P1 Ta1 (P-6m2, No. 187), (11-20) slab, slab thickness = 6.6 Å / MACE-MPA-0 (machine-learned potential) / surface energy 2.07 J/m²
C5 Hf8 (R-3m, No. 166) / r2SCAN meta-GGA (remark: doubtful: the average over energy may be far from the value at the Fermi level itself, and can even change the other way) / density of states within about 0.4 eV of the Fermi level 0.363 states/eV per atom
Si6 Ta2 Zr1 (C222, No. 21), neutral missing zirconium atom (VZr), 36-atom cell, chemical potentials of the pure elements / DFT (PBE) / defect formation energy 3.92 eV
Al2 Co1 Cu1 (P4/mmm, No. 123) / DFT-LDA / density of states within about 0.2 eV of the Fermi level 0.490 states/eV per atom / mean Fermi velocity 4.383 10⁵ m/s
Cu2 S2 Sr1 (I4/mmm, No. 139), (1 0 0) slab, slab thickness = 11.2 Å / r2SCAN0 / ionization potential 4.67 eV
rock salt CaTe (Fm-3m, No. 225) / DFT (PBEsol) / lattice constant a 6.298 Å / density 4.459 g/cm³ / mean distance to the nearest neighbour 3.149 Å / shortest distance between two atoms 3.149 Å [observed: a = 6.36 Å (NaCl type), density 4.33 g/cm³ (B1)]
rock salt LiBr / DFT (PBEsol) / lattice constant a 5.410 Å / density 3.643 g/cm³ / mean distance to the nearest neighbour 2.705 Å / mean distance from Br to its 6 nearest neighbours 2.705 Å [observed: a = 5.5 Å (rock-salt, powder X-ray diffraction), density 3.46 g/cm³ (theoretical density)]
Ge1 O4 Si1 (P2_1/c, No. 14), (0 1 0) slab, slab thickness = 6.6 Å / rigid-ion Morse (force field) / surface energy 1.86 J/m²
C3 Hf1 Ta2 (P-3m1, No. 164), neutral missing tantalum atom (VTa), 24-atom cell, chemical potentials of the pure elements / TPSS (remark: doubtful: it includes the strain energy of another functional's geometry) / defect formation energy 5.64 eV
Al1 As1 In2 P2 (Imm2, No. 44), (0 1 0) slab, slab thickness = 12.4 Å / HSE06 hybrid DFT / theoretical band gap 1.93 eV
CaCo2As2 (I4/mmm), (100) surface, 8.0 Å film / DFT-LDA / density of states within about 0.2 eV of the Fermi level 0.673 states/eV per atom / largest spin moment on one atom 0.000 μB
HfTaCN (P1), Zr substituting for Hf (site 2 of 3), 1 in 6 / DFT (PBE) / density of states within about 0.4 eV of the Fermi level 0.252 states/eV per atom
In8 La3 Pb1 (Pmmm, No. 47) / LAK (remark: doubtful) / density of states within about 0.4 eV of the Fermi level 0.380 states/eV per atom
Ag1 Bi1 P2 Se6 (R-3, No. 148), two-dimensional crystal, 2-layer-thick film / r2SCAN+D3(BJ) / ionization potential 5.73 eV
In1 N5 Sc4 (C2/m, No. 12) / DFT (PBE) / hole mass (harmonic mean over directions) 0.508 m_e
HfTiN2 (P4/mmm) / BLYP / density of states within about 0.4 eV of the Fermi level 0.409 states/eV per atom
S1 Se1 W1, arsenic substituting for selenium (AsSe) in a sheet, 25% As-doped / DFT (PBE) (remark: doubtful) / work function 5.34 eV
ZrMoS4 (Pmmn), Hf substituting for Zr, 1 in 4 / DFT (PBEsol) (remark: doubtful: it includes the strain energy of another functional's geometry) / substitution energy 0.04 eV
monoclinic ZrO2 (P2_1/c, No. 14), (0 0 1) slab, slab thickness = 5.3 Å / PBE0@PBE / electron affinity 2.08 eV [observed: ZrO2 (phase not stated): electron affinity 2.5 eV]
In1 Te1 (C2/m, No. 12), (1 1 0) slab, slab thickness = 8.3 Å / DFT (PBE) (remark: doubtful: it includes the strain energy of another functional's geometry) / surface energy 0.07 J/m²
Au1 Ga1 Hf1 (P-6m2, No. 187), (11-20) slab, slab thickness = 6.7 Å / vdW-DF2 / work function 4.39 eV
Ba3 Ca1 H8 (Pm-3m, No. 221), neutral missing barium atom (VBa), 48-site supercell / DFT (PBE) / mean outward shift of the defect site's first shell of neighbours 0.390 Å / largest shift of a host atom 0.415 Å
Sn (Fm-3m, No. 225), (0 0 1) slab, slab thickness = 9.5 Å / DFT-LDA / density of states within about 0.2 eV of the Fermi level 0.506 states/eV per atom
H4 Mn1 Na1 (Cmmm, No. 65), (0 1 0) slab, slab thickness = 13.5 Å / DFT (PBEsol) / density of states within about 0.2 eV of the Fermi level 0.219 states/eV per atom / spin polarisation near the Fermi level -71.50 % / largest spin moment on one atom 2.836 μB